Crystal	Symmetry	Method	V/N [Å³ per atom]
Tl2Te3O7	P-1	HSE06	19.7